First-principles data

6L WS2 (AbA/BcB/CaC/AbA/CaC/BcB), stacking listed bottom to top, anions in uppercase by optB86b-vdW (remark: not checked against measurements) -> perpendicular separation of neighbouring atomic planes across the gap between layers 1 and 2 from the bottom 3.067 Å, perpendicular separation of neighbouring atomic planes across the gap between layers 2 and 3 from the bottom 3.066 Å, perpendicular separation of neighbouring atomic planes across the gap between layers 3 and 4 from the bottom 3.065 Å, perpendicular separation of neighbouring atomic planes across the gap between layers 4 and 5 from the bottom 3.065 Å, perpendicular separation of neighbouring atomic planes across the gap between layers 5 and 6 from the bottom 3.067 Å
4-layer GaSe slab in the AbbA/CaaC/AbbA/BaaB stacking order, stacking listed bottom to top, anions in uppercase by DFT (LDA) (remark: not checked against measurements) -> perpendicular separation of neighbouring atomic planes across the gap between layers 1 and 2 from the bottom 3.097 Å, perpendicular separation of neighbouring atomic planes across the gap between layers 2 and 3 from the bottom 3.095 Å, perpendicular separation of neighbouring atomic planes across the gap between layers 3 and 4 from the bottom 3.144 Å